RhF$_{3}$ (Fd$\bar{3}$m), $\mathrm{V_{Rh}}^{0}$, 32-site supercell, μ_F at the F-rich limit by PBEsol → formation energy -2.70 eV
AlGa$_{3}$P$_{4}$ (P3m1), $\mathrm{V_{Ga}}^{0}$ (site 6 of 6), 48-atom supercell, referenced to the pure elements by LDA (remark: doubtful: it includes the strain energy of another functional's geometry) → formation energy 4.64 eV
ZnCd$_{2}$SSe$_{2}$ (P3m1), $\mathrm{V_{Se}}^{0}$ (site 2 of 4), 36-atom supercell, referenced to the pure elements by PET-MAD-S 1.6 (machine-learned potential) → formation energy 2.66 eV
PtSn$_{2}$TiSe$_{8}$ (P2/m), $\mathrm{V_{Se}}^{0}$ (next to 2 Sn and 1 Ti), 24-atom supercell, referenced to the pure elements by PET-OMat-S (machine-learned potential) (remark: doubtful: it includes the strain energy of another functional's geometry) → formation energy 0.77 eV
Mo$_{6}$Ti$_{2}$CN$_{3}$ (C2), $\mathrm{O_{i}}^{0}$, 36-atom supercell, referenced to the pure elements by HSE06 (remark: doubtful: it includes the strain energy of another functional's geometry) → formation energy -2.26 eV
Zn$_{4}$CaGe$_{3}$ (P4/mmm), $\mathrm{O_{i}}^{0}$, 32-atom supercell, referenced to the pure elements by BEEF-vdW (remark: doubtful: it includes the strain energy of another functional's geometry) → formation energy -0.47 eV
AlCuV$_{2}$ (P4/mmm), $\mathrm{Cu_{V}}^{0}$, 32-atom supercell, referenced to the pure elements by PET-OMAD-S (machine-learned potential) → formation energy 0.57 eV
TaNb3As2P2 (C2), neutral As vacancy (site 1 of 2), 32-atom cell, from the pure elements by SevenNet-l3i5 (machine-learned potential) → formation energy 3.13 eV
Bi$_{3}$Ga$_{3}$Zr$_{10}$ (P$\bar{6}$2m), $\mathrm{V_{Bi}}^{0}$, 32-atom supercell, referenced to the pure elements by PBEsol → formation energy 3.23 eV
TiCoAl4 (Amm2), neutral Co vacancy, 36-atom cell, from the pure elements by PET-OMat-S (machine-learned potential) → formation energy 1.27 eV
Sr2CaPt7Si2 (C2/m), neutral Sr vacancy, 36-atom cell, from the pure elements by PBEsol (remark: doubtful) → formation energy 2.85 eV
AlCu$_{2}$Ti$_{3}$ (P4/mmm), $\mathrm{H_{i}}^{0}$, 24-atom supercell, referenced to the pure elements by TPSS (remark: doubtful: it includes the strain energy of another functional's geometry) → formation energy -0.30 eV
CaLaN4 (C2), neutral La vacancy, 24-atom cell, from the pure elements by HSE06 (remark: doubtful: it includes the strain energy of another functional's geometry) → formation energy 4.00 eV
InNi$_{2}$PdSb (P3m1), $\mathrm{Ni_{Pd}}^{0}$, 30-atom supercell, referenced to the pure elements by HSE06 (remark: doubtful: it includes the strain energy of another functional's geometry) → formation energy 0.92 eV
Ga3AlN3P (P3m1), neutral Ga vacancy (site 4 of 6), 48-atom cell, from the pure elements by PET-OMat-S (machine-learned potential) → formation energy 5.51 eV
Al$_{2}$Cu$_{4}$AgNi (R3m), $\mathrm{Al_{Ni}}^{0}$, 32-atom supercell, referenced to the pure elements by SevenNet-l3i5 (machine-learned potential) → formation energy -0.04 eV
PdPtTiMg (F$\bar{4}$3m), $\mathrm{Pt_{Pd}}^{0}$, 32-atom supercell, referenced to the pure elements by TM → formation energy -0.39 eV
CuCo2O4 (Fd-3m), neutral O vacancy, 28-atom cell, from the pure elements by r2SCAN+rVV10 (remark: doubtful: it includes the strain energy of another functional's geometry) → formation energy 3.91 eV
cubic CdCsCl$_{3}$ (Pm$\bar{3}$m), $\mathrm{V_{Cl}}^{0}$, 35-atom supercell, referenced to the pure elements by PBEsol → formation energy 2.45 eV
SrRuAlO6 (P312), neutral O vacancy, 27-atom cell, from the pure elements by r2SCAN+D3(BJ) (remark: doubtful: it includes the strain energy of another functional's geometry) → formation energy 0.35 eV
Ga$_{5}$InSb$_{6}$ (R3), $\mathrm{Sb_{i}}^{0}$, 24-atom supercell, referenced to the pure elements by r²SCAN → formation energy 3.33 eV
Mo$_{2}$W$_{3}$TaN$_{6}$ (P3m1), $\mathrm{V_{N}}^{0}$ (site 3 of 6), 48-atom supercell, referenced to the pure elements by MACE-MPA-0 (machine-learned potential) → formation energy 1.09 eV
Ga$_{2}$PAs (Pmc2$_{1}$), $\mathrm{V_{Ga}}^{0}$ (site 3 of 4), 32-atom supercell, referenced to the pure elements by N12 (remark: doubtful: it includes the strain energy of another functional's geometry) → formation energy 3.56 eV
LaInPo2 (Amm2), neutral In-on-La antisite, 24-atom cell, from the pure elements by HSE06 (remark: doubtful: it includes the strain energy of another functional's geometry) → formation energy 4.09 eV
TiTa5C3 (R3), neutral O interstitial, 36-atom cell, from the pure elements by MACE-MPA-0 (machine-learned potential) → formation energy -2.59 eV
SiSn (P3m1), $\mathrm{V_{Si}}^{0}$ (site 1 of 4), 32-site supercell, μ_Sn at the Sn-rich limit by PBEsol → formation energy 1.50 eV
YSc2Rh3 (P4/mmm), neutral Rh vacancy (13-fold site), 24-atom cell, from the pure elements by HSE06 (remark: doubtful: it includes the strain energy of another functional's geometry) → formation energy 2.59 eV
SnGeSi$_{12}$ (R3m), $\mathrm{Si_{Sn}}^{0}$, 56-atom supercell, referenced to the pure elements by SCAN (remark: doubtful: it includes the strain energy of another functional's geometry) → formation energy -0.84 eV
GeSi$_{3}$ (P3m1), $\mathrm{V_{Si}}^{0}$ (site 3 of 6), 32-site supercell, μ_Ge at the Ge-rich limit by OFR2 → formation energy 3.29 eV
Rh$_{4}$MgSr$_{2}$Ge$_{3}$ (P$\bar{4}$m2), $\mathrm{V_{Ge}}^{0}$ (5-fold site), 30-atom supercell, referenced to the pure elements by optPBE-vdW (remark: doubtful: it includes the strain energy of another functional's geometry) → formation energy 2.84 eV
Al$_{3}$NiRhIr (P3m1), $\mathrm{V_{Rh}}^{0}$, 36-atom supercell, referenced to the pure elements by r²SCAN → formation energy 1.52 eV
γ′-AlNi$_{3}$, $\mathrm{C_{i}}^{0}$, 32-site supercell, μ_Ni at the Ni-rich limit by PBEsol → formation energy -0.48 eV